Simulation summary

At the r²SCAN+rVV10 level, a surface W atom (bonded to 10 W, and to 2 C and Co of the adsorbate; 0.1 Å below the adsorbate-free surface's top heavy atom; one of 2 alike) beside the adsorbed product of the step CCTBA → CO* + C11H10Co2O5* (CCTBA dissociates at its Co-C bond) on bare W(110) surface (adsorbed at an areal density of 0.88/nm²) (remark: the product may have lower forms) shows a shortest bond length W-W of 2.62 Å, a longest bond length W-W of 3.19 Å, a shortest bond length W-C (to the adsorbate) of 2.09 Å, a longest bond length W-C (to the adsorbate) of 2.31 Å and a bond length W-Co (to the adsorbate) of 2.42 Å.